First-principles data

With DFT (PBEsol), we obtain for Sr₂Zn₄SnSi₃ (space group P4̄m2) a density of states within about 0.4 eV of the Fermi level of 0.174 states/eV per atom.
Calculations on U₃Ga₅ (space group Cmmm) with rVV10 yield a bulk modulus of 96 GPa.
With vdW-DF2, we obtain for Nb₅Te₄ (space group I4/m) a density of states within about 0.4 eV of the Fermi level of 0.653 states/eV per atom.
With DFT-LDA, we obtain for BaMoW₂Se₃ (space group P2₁/m) (remark: doubtful: it includes the strain energy of another functional's geometry) an energy of mixing from BaMo3Se3 and BaW3Se3 in the P63/m structure of -1.868 meV/atom.